Formula; System; Theory; Remark; Result
amorphous In-Ga-Zn oxide (In:Ga:Zn = 10:1:1); "In atom (bonded to 5 O; 3.93 Å from the defect) at an O vacancy (charge +2; the missing O was bonded to 3 In and 1 Zn; nearest metals Zn at 2.3 Å, In at 2.3 Å, In at 2.4 Å, In at 2.7 Å and Zn at 3.1 Å)"; LAK on r2SCAN geometries; "such values missed their lab check, which had only other elements; a learned potential made the glass"; ¹¹⁵In quadrupole coupling C_Q (eQV_zz/h) -358 MHz
amorphous InGaZnO4 (a-InGaZnO4); "In atom (bonded to 6 O; 3.52 Å from the defect) at an O vacancy holding two H (charge 0; as two H on metals; the missing O was bonded to 2 In, 1 Ga and 1 Zn; nearest metals In at 2.1 Å, Zn at 2.2 Å, Ga at 2.3 Å, In at 2.6 Å and Zn at 3.0 Å)"; DFT-r2SCAN; "such values missed their lab check, which had only other elements; a learned potential made the glass"; "¹¹⁵In quadrupole coupling C_Q (eQV_zz/h) -233 MHz; EFG asymmetry parameter η 0.43"
amorphous In-Ga-Zn oxide (In:Ga:Zn = 4:2:3); "In atom (bonded to 5 O; 2.38 Å from the defect) at an O vacancy (charge +2; the missing O was bonded to 3 In; nearest metals In at 2.3 Å, In at 2.4 Å, In at 2.7 Å, Ga at 3.0 Å and Zn at 3.1 Å)"; LAK on r2SCAN geometries; "such values missed their lab check, which had only other elements; a learned potential made the glass; includes a lasting rearrangement of the glass"; ¹¹⁵In quadrupole coupling C_Q (eQV_zz/h) 248 MHz
amorphous In-Ga-Zn-O (In:Ga:Zn = 4:1:1); "In atom (neighbours O at 2.11, 2.17, 2.25, 2.25 and 2.38 Å; H at 1.87 Å; nearest metal In at 3.23 Å; 1.8 Å from the defect) at an O vacancy holding one H (charge -1; as H on metal; the missing O was bonded to 4 In; nearest metals In at 1.8 Å, In at 2.0 Å, In at 2.6 Å, In at 2.8 Å and In at 3.4 Å)"; DFT-r2SCAN; "such values missed their lab check, which had only other elements; a learned potential made the glass; it may ionize in a larger cell; metals trap two of the electrons, and in HSE06 such forms are almost never as stable as charge +1"; "¹¹⁵In quadrupole coupling C_Q (eQV_zz/h) -251 MHz; EFG asymmetry parameter η 0.12"
amorphous In-Ga-Zn oxide (In:Ga:Zn = 5:1:6); "In atom (bonded to 5 O; 2.96 Å from the defect) at interstitial H (charge -1; as H on metal; nearest metals Zn at 1.7 Å, In at 2.0 Å, In at 2.8 Å, In at 3.0 Å and Zn at 3.1 Å)"; DFT-r2SCAN; "such values missed their lab check, which had only other elements; a learned potential made the glass; usually not the lowest form at this charge"; "¹¹⁵In quadrupole coupling C_Q (eQV_zz/h) -164 MHz; EFG asymmetry parameter η 0.16"
amorphous In-Ga-Zn oxide (In:Ga:Zn = 1:1:2); "In atom (bonded to 4 O and 1 H; to 5 O without the defect; 1.77 Å from the defect) at an O vacancy holding two H (charge 0; as two H on metals; the missing O was bonded to 2 In and 2 Zn; nearest metals Zn at 1.8 Å, In at 2.2 Å, In at 2.4 Å, Zn at 3.0 Å and Ga at 3.4 Å)"; LAK on r2SCAN geometries; "such values missed their lab check, which had only other elements; a learned potential made the glass"; ¹¹⁵In quadrupole coupling C_Q (eQV_zz/h) 137 MHz
amorphous In-Ga-Zn-O (In:Ga:Zn = 2:1:1); "In atom (with a share of the trapped electrons; neighbours O at 2.07, 2.16 and 2.28 Å; nearest metal In at 3.08 Å; 2.8 Å from the defect) at an O vacancy holding one H (charge -1; as H on metal; the missing O was bonded to 3 In and 1 Zn; nearest metals Zn at 1.8 Å, In at 2.2 Å, In at 2.7 Å, In at 2.8 Å and In at 3.4 Å)"; LAK on r2SCAN geometries; "such values missed their lab check, which had only other elements; a learned potential made the glass; it may ionize in a larger cell; metals trap two of the electrons, and in HSE06 such forms are almost never as stable as charge +1"; "¹¹⁵In quadrupole coupling C_Q (eQV_zz/h) 282 MHz; EFG asymmetry parameter η 0.68"
amorphous In2O3 (a-In2O3); "In atom (bonded to 6 O; 3.80 Å from the defect) at interstitial H (charge +1; as a hydroxyl; nearest metals In at 2.6 Å, In at 2.8 Å, In at 2.9 Å, In at 3.2 Å and In at 3.3 Å)"; DFT-r2SCAN; "such values missed their lab check, which had only other elements; a learned potential made the glass"; "¹¹⁵In quadrupole coupling C_Q (eQV_zz/h) -137 MHz; EFG asymmetry parameter η 0.89"
amorphous indium-gallium oxide (3:1 In:Ga); "In atom (bonded to 5 O and 1 H; to 6 O without the defect; 2.05 Å from the defect) at an O vacancy holding one H (charge -1; as H on metal; the missing O was bonded to 3 In and 1 Ga; nearest metals In at 2.1 Å, Ga at 2.2 Å, In at 2.5 Å, In at 2.7 Å and In at 3.7 Å)"; HSE06 on r2SCAN geometries; "such values missed their lab check, which had only other elements; a learned potential made the glass; it may ionize in a larger cell; metals trap two of the electrons, and in HSE06 such forms are almost never as stable as charge +1"; ¹¹⁵In quadrupole coupling C_Q (eQV_zz/h) 227 MHz
amorphous In-Ga-Zn-O (In:Ga:Zn = 3:1:1); "In atom (bonded to 5 O; 3.89 Å from the defect) at interstitial H (charge -1; as H on metal; nearest metals Ga at 1.6 Å, Ga at 2.1 Å, Ga at 3.1 Å, In at 3.2 Å and In at 3.2 Å)"; DFT-r2SCAN; "such values missed their lab check, which had only other elements; a learned potential made the glass; usually not the lowest form at this charge"; "¹¹⁵In quadrupole coupling C_Q (eQV_zz/h) 178 MHz; EFG asymmetry parameter η 0.57"
amorphous In-Ga-Zn oxide (In:Ga:Zn = 1:4:1); "In atom (bonded to 6 O; 2.70 Å from the defect) at interstitial H (charge -1; as a hydroxyl; nearest metals Ga at 2.6 Å, In at 2.7 Å, In at 2.8 Å, In at 2.9 Å and Zn at 2.9 Å)"; LAK on r2SCAN geometries; "such values missed their lab check, which had only other elements; a learned potential made the glass; metals trap two of the electrons, and in HSE06 such forms are almost never as stable as charge +1; includes a lasting rearrangement of the glass"; ¹¹⁵In quadrupole coupling C_Q (eQV_zz/h) -173 MHz
amorphous In-Ga-Zn-O (In:Ga:Zn = 2:1:2); "In atom (bonded to 5 O; 3.14 Å from the defect) at an O vacancy (charge +2; the missing O was bonded to 1 In and 3 Zn; nearest metals Zn at 1.8 Å, Zn at 2.7 Å, In at 3.1 Å, Zn at 3.5 Å and Ga at 3.6 Å)"; LAK on r2SCAN geometries; "such values missed their lab check, which had only other elements; a learned potential made the glass; includes a lasting rearrangement of the glass"; ¹¹⁵In quadrupole coupling C_Q (eQV_zz/h) -367 MHz
amorphous In-Ga-Zn-O (In:Ga:Zn = 5:1:3); "In atom (bonded to 6 O; 3.96 Å from the defect) at an O vacancy holding one H (charge +1; as H on metal; the missing O was bonded to 3 In and 1 Zn; nearest metals Zn at 1.8 Å, In at 2.2 Å, In at 2.3 Å, In at 2.5 Å and In at 3.6 Å)"; DFT-r2SCAN; "such values missed their lab check, which had only other elements; a learned potential made the glass"; "¹¹⁵In quadrupole coupling C_Q (eQV_zz/h) 188 MHz; EFG asymmetry parameter η 0.85"
amorphous indium-zinc oxide (5:1 In:Zn); In atom (bonded to 5 O at 2.06 to 2.34 Å), defect-free, melt-quenched sample 2; r2SCAN with semicore states; "such values missed their lab check, which had only other elements; a learned potential made the glass; the sign means little, as η is near 1"; ¹¹⁵In quadrupole coupling C_Q (eQV_zz/h) -236 MHz
amorphous In-Zn oxide (In:Zn = 1:1); "In atom (bonded to 6 O; 3.63 Å from the defect) at interstitial H (charge -1; as H on metal; nearest metals Zn at 1.6 Å, Zn at 1.8 Å, In at 2.6 Å, In at 2.8 Å and Zn at 3.2 Å)"; HSE06 on r2SCAN geometries; "such values missed their lab check, which had only other elements; a learned potential made the glass; usually not the lowest form at this charge; includes a lasting rearrangement of the glass"; ¹¹⁵In quadrupole coupling C_Q (eQV_zz/h) 235 MHz